DFT results

Task: estimate the HSE06 result for triclinic ordered ZnGePSb₀.₅As₀.₅ in P1, No. 1 (+2.4% biaxial strain parallel to (001), zero out-of-plane strain).
Answer: mean distance to the closest neighbouring atom 2.433 Å, shortest center-to-vertex distance in the Zn coordination polyhedron 2.413 Å and largest Zn–ligand distance in the first coordination shell 2.664 Å

Task: estimate the WC result for CdHgSeTe in Pm.
Answer: atomic volume 31.7 Å³/atom

Q: What does PBEsol give for tetragonal Zr₂PdIn in P4/mmm, No. 123?
A: The elastic stiffness constant C13 is 106.5 GPa, the elastic stiffness constant C33 is 178.7 GPa, the elastic stiffness constant C44 is 73.41 GPa, the directionally averaged bare plasma frequency is 4.422 eV, the intraband plasma energy for polarisation parallel to the basal plane is 4.387 eV and the ħω_p,c is 4.490 eV.

Q: What does MACE-MPA-0 (machine-learned potential) give for RhPt5 in Cmmm (+3% biaxial strain in the (010) plane)?
A: The atomic volume is 15.7 Å³/atom.

Task: estimate the sX-LDA result for orthorhombic ordered AlP₀.₇₅As₀.₂₅ in Pmm2, No. 25.
Answer: theoretical energy gap 1.68 eV

Task: estimate the PET-MAD-S 1.6 (machine-learned potential) result for rhombohedral Al₆BAs₇ in R3m, No. 160.
Answer: atomic volume 21.6 Å³/atom

Task: estimate the r2SCAN result for tetragonal Ti₆Ga₂C in P4/mmm, No. 123 (+2% axial strain in the [001] direction).
Answer: a-axis lattice constant 4.106 Å, c 8.139 Å, density 5.309 g/cc, mean distance to the closest neighbouring atom 2.426 Å, shortest center-to-vertex distance in the C coordination polyhedron 2.053 Å and largest C–ligand distance in the first coordination shell 2.133 Å

Q: What does HSE06 give for trigonal Ge₃SeTe₂ in P3m1, No. 156 ((0001)-plane biaxial strain: -1.2%)?
A: The εzz (z normal to the (0001) plane) is 1.504 %.